Simulation summary

free sheet of graphene, recoil ejection of C from the surface, kick along the outward normal to the C atom, which has 3 C-C bonds to the surface and is outermost, 3.91 nm² cell at 0 K
functional: r2SCAN
mean carbon-carbon bond length to the surface before the kick: 1.42 Å
Bader charge on the kicked C atom before the kick: -0.01 e
mean Bader charge on the bonded C neighbors before the kick: 0.00 e